We ran HSE06 on an O vacancy close to the o-HfO₂(100)/a-Al₂O₃ heterointerface (0.0 Å into the amorphous Al2O3 from interface 1, total charge +1, reaction: H in the O vacancy → the vacancy + H on a nearby anion) (remark: one path at one site in one model; the products have a lower arrangement; not checked against measurements) and found that its reverse barrier is 0.11 eV and its reaction energy (final less initial state) is 2.58 eV.
We ran HISS on HfSiO₄/Si(001) interface with a nearby oxygen vacancy (2.7 Å into the amorphous HfSiO4 from interface 1, the upper (001) face of Si against HfSiO4, total charge +1, reaction: H in the O vacancy → the vacancy + H on a nearby anion) (remark: one path at one site in one model; the products have a lower arrangement; not checked against measurements) and found that its reverse barrier is 0.14 eV and its reaction energy (final less initial state) is 1.76 eV.
We ran RPBE//r2SCAN+rVV10 on the etch step *SnBr + HBr(g) → *SnBr-Br + H (on 1 O) (HBr splitting its H-Br bond; once the site has reacted with 1 HBr) on clean rutile-type SnO₂(110) (1.29 nm² cell) (remark: not checked against measurements; a higher saddle may lie on the way; other bonds change too; sensitive to the slab's thickness; the product isn't quite the equation's; the saddle covers only a later part of the step; the saddle covers only part of the step) and found that its reverse barrier is 0.28 eV.
When the etch step (*O)2SiF2 + HF(g) + NH3(g) → (*O)SiF3 + *OH + NH3(g) (HF breaking the Si-O back bond, with NH3 as the proton's relay) on (0001)-oriented α-quartz (SiO₂) with surface fluorine at an areal density of 9.7 atoms/nm² (1.44 nm² cell) is calculated with HSE06-D3(BJ)//r2SCAN+rVV10 with a ωB97M-V cluster correction (remark: r2SCAN+rVV10 missed its lab check on barriers; a barrierless path may exist; a higher saddle may lie on the way; the saddle covers only a later part of the step; the saddle covers only part of the step), the reverse barrier (from the adsorbed products) is 0.14 eV.